DFT results

Formula; Case; Functional; Remark; Result
gas-phase dissociation SiMe2(SiH3)⁺ → SiMe(SiH3)⁺ + CH3; -; ωB97M-V//ωB97X-D3(BJ); not checked against measurements; dissociation energy at 0 K 4.03 eV
Si-doped monoclinic (P21/c) HfO2 with 6.25% of the cation sites substituted, the dopants filling adjacent cation planes in turn, normal to the polar phase's c axis; no applied stress or strain, modeled with a Hf30Si2O64 cell; r2SCAN+rVV10; -; "density 9.810 g/cm³; effective polar phonon frequency 350 cm-1"
Mg-substituted Pbca ZrO2 (antipolar orthorhombic), Mg/(all cations) = 3.12%, compensating O vacancy site fraction = 1.56%; epitaxially strained to the (001) plane of the polar phase at -3% biaxial strain, in its own lowest-energy orientation, single Zr31MgO63 SQS; HSE06 on r2SCAN+rVV10 geometries; not checked against measurements; calculated band gap (counting any defect levels) 5.27 eV
MoHCl → MoH + Cl (gas phase); -; r2SCAN-D4//ωB97X-D3(BJ); not checked against measurements; bond dissociation energy at 0 K 3.91 eV
zinc-blende Ge0.5Si0.5; Nb-for-Si substitution (Nb_Si), ordered model, q = -1, spin moment 2 μB, without phonon-carrier scattering, n_def = 1×10²⁰ cm⁻³; HSE06 (partly with r2SCAN force constants) + T-matrix and Boltzmann transport; "the same calculation in r2SCAN missed its lab check on dopants that give free carriers; leaves out scattering by the defect's spin or reorientation; from a small supercell, whose images affect the defect strongly; the real, disordered material conducts heat much less well"; "lattice thermal conductivity at 300 K (free paths limited by boundaries to 20 nm) 7.41 W/(m K); lattice thermal conductivity at 300 K (free paths limited by boundaries to 100 nm) 14.2 W/(m K); lattice thermal conductivity at 300 K (free paths limited by boundaries to 1000 nm) 23.7 W/(m K)"
α-cristobalite SiO2(101) with single silanols (one OH per surface Si) at 4.9 per nm²; "reaction Hf-O-H* + Hf(NMe2)4 → Hf-O-Hf(NMe2)3* + HNMe2 (next cycle's ligand exchange; following O-H* + HfCl4 → O-HfCl3* + HCl and then O-HfCl3* + H2O → O-HfCl2(OH)* + HCl and then O-HfCl2(OH)* + H2O → O-HfCl(OH)2* + HCl and then O-HfCl(OH)2* + H2O → O-Hf(OH)3* + HCl; the grafted Hf is bonded to one O and one OH of the surface), surface cell area 1.63 nm²"; RPBE//r2SCAN+rVV10; not checked against measurements; "adsorption energy before reaction (negative if bound) 0.07 eV; reaction energy (from the separated reactants to the separated products, at the best site found) -0.50 eV"
rock-salt phase of Al0.67Sc0.33N containing 2.08 at.% Ca (cation basis) and 2.08 at.% O (anion basis); zero stress, one Al31Sc16CaN47O special quasirandom structure (SQS); r2SCAN+rVV10; not checked against measurements; lattice constant a 4.232 Å
reaction 5/3 WSi2(s) + W(CH3)6(g) → 10/3 SiC(s) + 8/3 WC(s) + 9 H2(g); -; RPBE//rev-vdW-DF2; this method missed its lab check, putting depositions too far uphill; "electronic reaction energy -0.40 eV; reaction free energy with each gas at 1 bar (200 °C) -6.06 eV; reaction free energy with each gas at 1 bar (300 °C) -6.89 eV; reaction free energy with each gas at 1 bar (400 °C) -7.73 eV"